{"compound": "triclinic Mn2Cd2SSe3", "space_group": "P1", "system": "uniaxial strain ∥ [001]: +1.2%", "method": "PBEsol", "largest spin moment on one atom [μB]": 4.133, "energy relative to the unstrained cell [meV/atom]": 0.445, "uniaxial stress, positive in tension [GPa]": 0.501}